Computed values

We ran r2SCAN+rVV10 on a free-standing HfO2 slab (parent phase: polar orthorhombic Pca21, orientation: (001), cation layers: 6) (polar axis along c, uptake of 1 H2O per face per 26 Å² cell, face polarity as cut) (remark: this method missed its lab check; the film left that phase as it relaxed, and what it became depends on the search; rough, as the bare film leaves this phase) and found that its energy change from the bare film (per H2O taken up, negative if favorable) is -1.965 eV.